DFT results

Crystal  Space group  System  Functional  Cell volume per atom [Å3/atom]
CdMg3S2Te2  Pm  -1.5% biaxial strain in the (001) plane  PET-MAD-S 1.6 (machine-learned potential)  27.8